| compound | space group | case | measured | theory | remark | result |
|---|---|---|---|---|---|---|
| InRuZr₆ | R3̄ | neutral In vacancy defect (VIn), 32-atom cell | - | DFT-PBEsol | - | density of states within about 0.4 eV of the Fermi level 1.049 states/eV per atom |
| C₈Hf₃NbTa₄ | Cm | substitutional O impurity at the C site (OC) (site 2 of 8), 1 in 24 | - | DFT-PBEsol | - | density of states within about 0.4 eV of the Fermi level 0.272 states/eV per atom |
| Ag₃Au₁₂Cu | P4/mmm | - | - | BEEF-vdW | - | density of states within about 0.4 eV of the Fermi level 0.286 states/eV per atom |
| Mg₃Pd₂PtY₃ | P31m | substitutional Ag impurity at the Mg site (AgMg), 1 in 9 | - | DFT-HSE06 | - | density of states within about 0.4 eV of the Fermi level 0.580 states/eV per atom |
| MgNZr₃ | Pm3̄m | substitutional Bi impurity at the Zr site (BiZr), 1 in 24 | - | DFT (LDA) | - | density of states within about 0.4 eV of the Fermi level 0.656 states/eV per atom |
| Al₄Cu₂Fe | I4/mmm | substitutional Si impurity at the Al site (SiAl), 1 in 20 | - | EV93 | - | density of states within about 0.4 eV of the Fermi level 0.464 states/eV per atom |
| InOTi₃ | Cmcm | neutral O vacancy defect (VO), 30-atom cell | - | DFT-PBEsol | - | density of states within about 0.4 eV of the Fermi level 0.785 states/eV per atom |
| Ba₂BiO₆Sn | Fm3̄m | - | - | AM05 | - | density of states within about 0.4 eV of the Fermi level 0.110 states/eV per atom |
| α-CTa₂ | - | neutral C vacancy defect (VC), 27-atom cell | - | DFT-r2SCAN | - | density of states within about 0.4 eV of the Fermi level 0.357 states/eV per atom |
| Pt2S3Te | P1 | - | - | optB88-vdW | - | density of states within about 0.4 eV of the Fermi level 0.211 states/eV per atom |
| Ga₂SnSrZn | Imm2 | - | - | DFT-r2SCAN | - | density of states within about 0.4 eV of the Fermi level 0.216 states/eV per atom |
| Cu₂Te | C2/m | neutral Cu vacancy defect (VCu) (11-fold site), 24-atom cell | - | HSE06+D3(BJ) | - | density of states within about 0.4 eV of the Fermi level 0.176 states/eV per atom |
| Al₃Ca₂SnZn₄ | C222 | - | - | DFT-PBEsol | doubtful: it relaxed to a cell whose proportions differ from the given one's by over 8% | density of states within about 0.4 eV of the Fermi level 0.268 states/eV per atom; shear modulus (Hill average) 45.19 GPa; Young's modulus (Hill average) 110.5 GPa; highest zone-centre vibration of the computed cell 289.5 cm⁻¹; energy of mixing from CaZn2Al2 and CaZn2Sn2 in the I4/mmm structure -5.886 meV/atom; Poisson's ratio (Hill average) 0.222 |
| N₇Nb₂Ti₃W₂ | P3m1 | substitutional Hf impurity at the W site (HfW) (site 2 of 2), 12.5% Hf | - | DFT-HSE06 | doubtful: the cell isn't fully relaxed | density of states within about 0.4 eV of the Fermi level 0.291 states/eV per atom |
| LaCo12B6 | R-3m | - | ordered moment 0.84 μB (for Co, 2 K, 18h site, conical structure, neutron diffraction) | DFT-PBEsol | - | density of states within about 0.4 eV of the Fermi level 0.870 states/eV per atom; spin polarisation near the Fermi level -18.28 %; largest spin moment on one atom 0.809 μB |
| ordered Ta₀.₅Nb₀.₅Ir₂ | P1 | - | - | DFT-PBEsol | - | density of states within about 0.4 eV of the Fermi level 0.675 states/eV per atom; energy of mixing from TaIr2 and NbIr2 in the C2/m structure 0.312 meV/atom |
| ordered Sn₀.₅Si₁.₅GeC | Pm | substitutional In impurity at the Sn site (InSn) (site 1 of 2), 1 in 4 | - | DFT-HSE06 | - | density of states within about 0.4 eV of the Fermi level 0.076 states/eV per atom |
| CGaTi₃ | Cmmm | neutral C vacancy defect (VC), 30-atom cell | - | DFT-HSE06 | - | density of states within about 0.4 eV of the Fermi level 0.530 states/eV per atom |
| Au2InGa2 | P63/mmc | neutral In vacancy, 30-atom cell | - | DFT-PBEsol | - | density of states within about 0.4 eV of the Fermi level 0.378 states/eV per atom |
| V5S8 | C2/m | Mo substituting for V (site 2 of 3), 1 in 10 | - | DFT-r2SCAN | doubtful | density of states within about 0.4 eV of the Fermi level 0.354 states/eV per atom; spin polarisation near the Fermi level 62.75 %; largest spin moment on one atom 1.857 μB |
| ScHfCu | I4mm | neutral Hf interstitial, 27-atom cell | - | DFT (LDA) | - | density of states within about 0.4 eV of the Fermi level 1.024 states/eV per atom |
| As₂Cu₂Hf | P3̄m1 | neutral Li interstitial (Liᵢ), 30-atom cell | - | HSE12 | - | density of states within about 0.4 eV of the Fermi level 0.168 states/eV per atom |
| AlCoPt₂ | P4/mmm | substitutional Cd impurity at the Al site (CdAl), 1 in 8 | - | DFT-PBEsol | - | density of states within about 0.4 eV of the Fermi level 1.065 states/eV per atom; spin polarisation near the Fermi level -59.43 %; net spin moment of the cell 14.81 μB; largest spin moment on one atom 1.612 μB |
| Pt4Ni3PdGe4 | I-42m | - | - | DFT-r2SCAN | - | density of states within about 0.4 eV of the Fermi level 0.222 states/eV per atom; energy of mixing from PtNiGe and PtPdGe in the P4/nmm structure 12.98 meV/atom |
| MnSnSe4 | C2/m | - | - | rVV10 | - | density of states within about 0.4 eV of the Fermi level 0.397 states/eV per atom; spin polarisation near the Fermi level -5.89 %; largest spin moment on one atom 2.936 μB |
| Ni₃Ti₄ | R3̄ | substitutional W impurity at the Ti site (WTi) (site 1 of 3), 1 in 16 | - | r2SCAN+rVV10 | - | density of states within about 0.4 eV of the Fermi level 1.146 states/eV per atom |
| PdRh₅Y₆ | Cmmm | neutral Y vacancy defect (VY) (next to 2 Pd and 6 Rh), 36-atom cell | - | DFT-r2SCAN | - | density of states within about 0.4 eV of the Fermi level 0.475 states/eV per atom |
| Ni₂Si₂Zr | I4/mmm | - | - | DFT-PBEsol | - | density of states within about 0.4 eV of the Fermi level 0.607 states/eV per atom |
| CaRu₄Sn₆ | I4̄2m | substitutional Bi impurity at the Sn site (BiSn) (site 1 of 2), 1 in 18 | - | vdW-DF3-opt1 | - | density of states within about 0.4 eV of the Fermi level 0.623 states/eV per atom |
| Ta₅Te₂ | - | 2D sheet | - | DFT (LDA) | - | density of states within about 0.4 eV of the Fermi level 0.739 states/eV per atom |
| TaNbVN3 | P3m1 | - | - | LDA (VWN) | - | density of states within about 0.4 eV of the Fermi level 0.191 states/eV per atom |
| Mo2AlC | R3m | B substituting for C, 25% B | - | DFT-r2SCAN | - | density of states within about 0.4 eV of the Fermi level 0.519 states/eV per atom |